First-principles data

* dissociative (e,2e) reaction of gas-phase WO2Cl2 leading to neutral WOCl2 and the O⁺ ion: B2GP-PLYP-D3(BJ)//ωB97X-D3(BJ) (remark: not checked against measurements; a ground state's spin is unsure) 0 K thermochemical threshold energy 20.97 eV
* reaction Ru(C2H5)Cp(CO)2* + O* → Ru(C2H5)Cp(CO)* + CO2* on Ru(0001): harmonic transition-state theory on optB88-vdW//rev-vdW-DF2 (remark: the same calculation in rev-vdW-DF2 missed its lab check on barriers; the saddle is only one stage's, and another may be higher; DFT didn't follow the whole path) base-10 logarithm of the per-site forward rate constant in s⁻¹ at 200 °C and unit coverages -3.8, base-10 logarithm of the per-site forward rate constant in s⁻¹ at 300 °C and unit coverages -0.9, base-10 logarithm of the per-site forward rate constant in s⁻¹ at 400 °C and unit coverages 1.1, base-10 logarithm of the per-site reverse rate constant in s⁻¹ at 300 °C and unit coverages 5.9
* dissociative electron attachment to gas-phase Co(SiH3) giving Co⁻ + SiH3: ωB97M-V//ωB97X-D3(BJ) (remark: not checked against measurements) 0 K thermochemical threshold energy 1.67 eV
* Al-site Ru at the [1-10] symmetric tilt Σ3 (111) grain boundary in CsCl-type IrAl, one solute per 0.62 nm² of boundary area: DFT-PBEsol (remark: not checked against measurements; the fracture surfaces are metastable) Rice-Wang strengthening energy per solute atom (positive = strengthening, negative = embrittling), solute left at its as-cleaved site 1.16 eV
* F adatom on freestanding monolayer 1T-SnS2: rev-vdW-DF2 (remark: the same atoms are lower as another defect; not checked against measurements) binding energy of the free neutral atom to the sheet (positive if bound) 1.96 eV
* isolated Li⁰–Sb⁰ atom pair, positive sign corresponds to δ+ on Sb, lowest electronic state obtained: scalar-relativistic r2SCAN dipole moment μ at an interatomic distance of 0.35 Å -0.22 D, dipole moment μ at an interatomic distance of 0.4 Å -0.27 D, dipole moment μ at an interatomic distance of 0.45 Å -0.43 D, dipole moment μ at an interatomic distance of 0.5 Å -0.77 D, dipole moment μ at an interatomic distance of 0.6 Å -1.64 D, dipole moment μ at an interatomic distance of 0.7 Å -1.63 D
* Σ67 (337)[1-10] symmetric tilt grain boundary in diamond-cubic C: DFT-r2SCAN (remark: a lower structure may exist) largest interstitial void radius, measured to the nearest nucleus 2.06 angstrom
* gas-phase reaction InMe2(SiCl3) → InMe2 + SiCl3: ωB97M(2)//PBE0-D3(BJ) (remark: not checked against measurements) reaction enthalpy for bond cleavage at 298 K 276.7 kJ mol⁻¹
* zinc-blende InP in F-43m, #216, In vacancy, charge -1, spin 1, about C2v symmetry, nucleus: P with 3 In at 2.56 Å, with the most spin, mean of 2 alike: r2SCAN on HSE06 geometries (remark: a lower, rearranged state exists; the ground state is unsure) Voronoi atomic spin population ρ 0.699 electrons
* adsorbate-free Si(001)-(2x1), band of the umbrella of SiH3 bonded to Si (one mode per cell) at the reacting site after the step SiH4(g) → SiH3* + H* (at the two atoms of one dimer (bare Si and bare Si)), lateral cell size 2.4 nm²: rev-vdW-DF2 (remark: the product may have lower forms) band position (harmonic approximation) 835 cm^-1
* (010) 180° domain wall in orthorhombic Pca21 Hf0.375Zr0.625O2, tetragonal mode changing sign across the wall, no offset between polar layers, locally Pbca, one random occupation of a 168-site cell: r2SCAN on r2SCAN+rVV10 geometries (remark: not checked against measurements) domain wall formation energy (DWE) -17 mJ/m², mean barrier for the wall to move one step, held flat (with oxygen staying in its cation tetrahedron) 560 mJ/m²
* an interstitial N2 molecule in amorphous In-Ga oxide (In:Ga = 1:5), at a site beside a void where it rests at charge 0 as an N2 molecule, with N bonded to no metal, and N bonded to no metal, Fermi level at the conduction band minimum, against N2 gas: DD-PBE0 (remark: a learned potential made the glass; not checked against measurements; without dispersion; one site in one model) energy required to form the defect in charge state 0 1.20 eV
* a-SiO2 with OH coverage of 4.1 nm⁻², C atom (in a molecule with no bond to the surface; bonded to 2 O and C) of intact adsorbed tBuCOOH, adsorbate coverage of 0.69 per nm²: r2SCAN ΔSCF on r2SCAN+rVV10 geometries (remark: not checked against measurements; one small patch, and a learned potential made the glass; the surface is metastable, as it has a lower form) initial-state part of the C 1s shift (relative to C bonded to 2 O and C in gaseous tBuCOOH) 1.06 eV
* low-density a-InGaZnO4 model with ρ = 4.75 g·cm⁻³, Ga atom (bonded to 4 O; 3.56 Å from the defect) at interstitial H (charge +1; as a hydroxyl; nearest metals Ga at 2.4 Å, In at 2.7 Å, Zn at 2.9 Å, In at 2.9 Å and Zn at 3.2 Å): HSE06 on r2SCAN geometries (remark: such values missed their lab check; a learned potential made the glass) NQCC C_Q for Ga-71 15.1 MHz
* β-Si3N4(0001) with 6.0 NH2 and 6.0 NH per nm², reaction N-H* + Hf(NEt2)4 → N-Hf(NEt2)3* + HNEt2 (first ligand exchange), 1.50 nm² cell: transition-state theory on HSE06-D3(BJ)//r2SCAN+rVV10 (remark: r2SCAN+rVV10 missed its lab check on barriers) log10 of the surface reaction rate constant in s⁻¹, starting from the adsorbed state, at 100 °C -2.2, log10 of the surface reaction rate constant in s⁻¹, starting from the adsorbed state, at 200 °C 0.9, log10 of the surface reaction rate constant in s⁻¹, starting from the adsorbed state, at 300 °C 2.9, log10 of the surface reaction rate constant in s⁻¹, starting from the adsorbed state, at 400 °C 4.4
* Ir in Fm-3m, A step (close-packed, with a square microfacet) on the (111) surface, unreconstructed, one layer high, from the vicinal (223) surface with terraces 11.0 Å wide: r2SCAN+rVV10 on rescaled PBEsol geometries (remark: this method missed its lab check) formation energy per step-edge period 725 meV, step energy per unit length 266.5 meV/Å
* amorphous ternary oxide containing gallium and zinc in a mole ratio of 1 to 2, O atom (bonded to 1 Ga and 3 Zn; 3.25 Å from the defect) at an O vacancy (charge 0; the missing O was bonded to 2 Ga and 1 Zn; nearest metals Ga at 1.6 Å, Ga at 1.6 Å, Zn at 2.9 Å, Zn at 3.4 Å and Zn at 3.4 Å): LAK on r2SCAN geometries (remark: such values missed their lab check; a learned potential made the glass; includes a lasting rearrangement of the glass) ¹⁷O NMR quadrupolar coupling parameter C_Q 2.83 MHz
* pristine RuAl (110) facet, surface Al atom (bonded to 6 Ru and 4 Al, and to Ru of the adsorbate; level with the adsorbate-free surface's top heavy atom; one of 2 alike) beside intact adsorbed (2,4-dimethylpentadienyl)(ethylcyclopentadienyl)ruthenium, adsorbate coverage of 1.00 per nm²: RPBE ΔSCF on r2SCAN+rVV10 geometries (remark: its lab check passed, but had no case like this; partly dissociated, with a bond stretched by over 18%; its calibration, in a metal, may not carry over) Al 2p3/2 core-level binding energy relative to E_F (calibrated against one experimental peak) 71.79 eV
* H loss from cyclo[CH2CH2CH2CHCH]* to the surface, giving cyclo[CH2CH2CHCHCH]* + H*, on Cu(111): rev-vdW-DF2 (remark: not checked against measurements) reaction energy at infinite separation of the adsorbed species 0.66 eV
* third intermediate in the aqueous cleavage of the Ge-O bond of Ge(OH)2F-OSiH3 (a cluster model of SiGe's oxide) by HF, 3 further explicit waters, etchant at 1 mol/L, associative path; at this point: adduct: ωB97M-V/SMD//B3LYP-D4 Wiberg bond order between the central Ge and the leaving O 0.54, charge of the central Ge in Knizia's intrinsic atomic orbital scheme 1.76 e, net atomic charge of the leaving O from IAO population analysis -0.95 e
* amorphous ternary oxide containing indium and gallium in a mole ratio of 1 to 1, O atom (neighbours Ga at 1.83 Å (which has 3 O), In at 2.14 Å (5 O), In at 2.21 Å (6 O); 2.89 Å from the defect) at an O vacancy (charge +1; the missing O was bonded to 3 Ga; nearest metals Ga at 1.9 Å, Ga at 2.1 Å, Ga at 2.3 Å, Ga at 3.3 Å and In at 3.4 Å): LAK on r2SCAN geometries (remark: not checked against measurements; a learned potential made the glass; the structure isn't a minimum in HSE06; it may ionize in a larger cell; this form is never the stable one in HSE06) ¹⁷O Fermi contact term -49.5 MHz, smallest-magnitude ¹⁷O A-tensor principal component -41.0 MHz, ¹⁷O hyperfine coupling A_yy (intermediate-magnitude principal value) -41.5 MHz, oxygen-17 principal hyperfine parameter A of largest magnitude -65.8 MHz
* amorphous In-Ga-Zn oxide (In:Ga:Zn = 5:1:6), In atom (bonded to 5 O at 2.12 to 2.23 Å), defect-free, quenched sample 4: HSE06 on r2SCAN geometries (remark: such values missed their lab check, which had only other elements; a learned potential made the glass) C_Q(¹¹⁵In) 100 MHz
* gaseous MoCl2(PMe3)2⁻, doublet, anion of: dichlorobis(trimethylphosphine)molybdenum: ωB97X-D3(BJ) (remark: a ground state's spin is unsure) length of the shortest bond between central Mo and ligand Cl 2.408 angstrom, longest centre–ligand distance r_max(Mo–Cl) 2.454 angstrom, length of the shortest bond between central Mo and ligand P 2.242 angstrom, longest centre–ligand distance r_max(Mo–P) 2.284 angstrom, chlorine–molybdenum–chlorine angle 139 degrees, smallest Cl–Mo–P valence angle 89 degrees
* gas-phase dissociative ionization e⁻ + Hf(NH2)(NMe2) → Hf(NMe2)⁺ + NH2 + 2 e⁻: CCSD(T)//ωB97X-D3(BJ) (remark: not checked against measurements; spin-contaminated) 0 K thermochemical threshold energy 10.40 eV
* Rh (111) surface, no adsorbates, etch step HBr(g) → Br (on 3 Rh) + H (on 3 Rh) (HBr breaking its H-Br bond), lateral cell area of 0.99 nm²: r2SCAN+rVV10 (remark: r2SCAN+rVV10's magnetism here may be an artefact) zero-point vibrational energy correction to the reaction energy, separated reactants to product 0.02 eV
* amorphous In-Ga-Zn oxide (In:Ga:Zn = 5:1:3), Zn atom (neighbours O at 1.92, 1.95 and 1.99 Å; H at 1.71 Å; nearest metal In at 3.21 Å; 1.71 Å from the defect) at interstitial H (charge -1; as H on metal; nearest metals Zn at 1.7 Å, In at 1.9 Å, In at 2.9 Å, Zn at 3.1 Å and In at 3.5 Å): DFT-r2SCAN (remark: such values missed their lab check; a learned potential made the glass; usually not the lowest form at this charge; includes a lasting rearrangement of the glass) ⁶⁷Zn NQCC (C_Q) -13.4 MHz, electric-field-gradient (EFG) asymmetry η 0.79
* hydrogen at an interstitial site near the junction of orthorhombic-phase HfO2(100) and amorphous SiO2, within amorphous SiO2, 0.8 Å off interface 2, attached to 1 O in charge state q = +1, to 2 Hf in charge state q = -1: DFT-r2SCAN (remark: one site in one model; the H stays a proton, with its electrons on the stack's own atoms; its depth differs with its charge; the same calculation in HSE06 missed its lab check) Hubbard U of the defect level, U_eff, with q = 0 as the middle charge state -3.00 eV
* the gas-phase reaction HfEt4 + NH3 → HfEt3(NH2) + C2H6: ωB97M(2)//PBE0-D3(BJ) (remark: not checked against measurements) ΔrH(298 K) -127.1 kJ mol⁻¹
* MoH(a) → Mo(a) + H(a) step on a hexagonal MoSi2(10-11) slab terminated by Si: harmonic transition-state theory on RPBE//rev-vdW-DF2 (remark: the barrier may be too low, as DFT didn't follow the whole path) 200 °C forward rate constant, log10(k/s⁻¹) 8.7, 300 °C forward rate constant, log10(k/s⁻¹) 9.4, 400 °C forward rate constant, log10(k/s⁻¹) 10.0, base-10 logarithm of the per-site reverse rate constant in s⁻¹ at 300 °C and unit coverages 8.4
* Ag in place of one W atom in the top plane of the W(100) surface: rev-vdW-DF2 (remark: this method missed its lab check on pure metals) substitution energy of Ag for W relative to bulk Ag and bulk W -0.56 eV, energy change on moving the impurity to this site from an equivalent site 4.6 Å below the surface -3.10 eV
* GeSi3 in P-4m2, interstitial Co, an ordered alloy: r2SCAN with HSE06 band edges (remark: a lower state may be missing; less sure for a partly filled d or f shell; this method missed its lab check) donor level (1+/0) above E_v 0.77 eV, donor ionization energy (1+/0) 0.15 eV
* amorphous In-Zn oxide (In:Zn = 2:1), O atom (bonded to 1 In and 2 Zn; 3.97 Å from the defect) at an O vacancy holding one H (charge +1; as H on metal; the missing O was bonded to 3 In and 1 Zn; nearest metals Zn at 2.2 Å, In at 2.2 Å, In at 2.3 Å, In at 2.3 Å and Zn at 3.4 Å): DFT-r2SCAN (remark: not checked against measurements; a learned potential made the glass; without the cell's charged background, about 0.2 eV higher per unit of positive charge; with the core hole its sign may differ) initial-state O 1s binding energy relative to the average for oxygen in the defect-free film -0.87 eV, initial-state O 1s core-level binding energy shift relative to the same atom in the defect-free structure -0.31 eV